[DD-PBE0 on HSE06 geometries] wurtzite GaN [P6_3mc], platinum interstitial, charge +3, spin 1/2, about C1 symmetry, nucleus: N with 4 Ga at 1.96 to 2.03 Å and 1 Pt at 2.39 Å, 2.39 Å from the atom with the most spin (remark: this charge is never the stable one): a_iso(¹⁴N) = 36.9 MHz, dipolar hyperfine coupling T of ¹⁴N (A∥ = A_iso + 2T) = 11.3 MHz, ∫(ρ↑ − ρ↓) dV over the atom's Voronoi cell = 0.217 electrons
[r²SCAN on HSE06 geometries] beta-Si3N4 [P63/m], Tc on Si's site, charge +2, spin 1/2, about Cs symmetry, nucleus: N with 2 Si at 1.78 to 1.81 Å and 1 Tc at 1.82 Å, 1.82 Å from the atom with the most spin, mean of 2 alike (remark: in a test radical the isotropic part was over 25% off the all-electron value): a_iso(¹⁴N) = -2.58 MHz, dipolar hyperfine coupling T of ¹⁴N (A∥ = A_iso + 2T) = 1.87 MHz
[DD-PBE0 on HSE06 geometries] BN [F-43m], Co on B's site, charge +1, spin 1/2, about Cs symmetry, nucleus: N with 3 B at 1.52 to 1.56 Å and 1 Co at 1.74 Å, 1.74 Å from the atom with the most spin: a_iso(¹⁴N) = 10.2 MHz, dipolar hyperfine coupling T of ¹⁴N (A∥ = A_iso + 2T) = 8.19 MHz, quadrupolar coupling constant CQ for nitrogen-14 = -0.77 MHz, ∫(ρ↑ − ρ↓) dV over the atom's Voronoi cell = 0.117 electrons
[PBEsol on HSE06 geometries] wurtzite AlN [P63mc], Be on Al's site next to a vacancy of Al, charge -1, spin 3/2, about Cs symmetry, nucleus: N with 3 Al at 1.87 Å, 3.44 Å from the atom with the most spin (remark: a state with opposed spins is lower; the ground state is unsure): a_iso(¹⁴N) = 7.27 MHz, dipolar hyperfine coupling T of ¹⁴N (A∥ = A_iso + 2T) = 9.97 MHz, quadrupolar coupling constant CQ for nitrogen-14 = 4.39 MHz, ∫(ρ↑ − ρ↓) dV over the atom's Voronoi cell = 0.672 electrons
[DD-PBE0 on HSE06 geometries] m-HfO2, nitrogen replacing oxygen adjacent to the copper interstitial, charge -1, spin 1/2, on the O site with 4 Hf at a mean 2.20 Å, about C1 symmetry, nucleus: N with 1 Cu at 2.11 Å and 4 Hf at 2.14 to 2.22 Å, part of the defect, 2.11 Å from the atom with the most spin (remark: this charge is never the stable one): a_iso(¹⁴N) = 0.55 MHz, dipolar hyperfine coupling T of ¹⁴N (A∥ = A_iso + 2T) = 0.56 MHz, quadrupolar coupling constant CQ for nitrogen-14 = 1.16 MHz, ∫(ρ↑ − ρ↓) dV over the atom's Voronoi cell = 0.011 electrons
[PBEsol on HSE06 geometries] wurtzite ZnO, silver replacing zinc adjacent to nitrogen replacing oxygen, charge +3, spin 1/2, about Cs symmetry, nucleus: N with 1 O at 1.23 Å and 1 Ag at 2.04 Å, part of the defect and with the most spin: a_iso(¹⁴N) = 12.8 MHz, dipolar hyperfine coupling T of ¹⁴N (A∥ = A_iso + 2T) = 34.6 MHz, quadrupolar coupling constant CQ for nitrogen-14 = 3.42 MHz, ∫(ρ↑ − ρ↓) dV over the atom's Voronoi cell = 0.682 electrons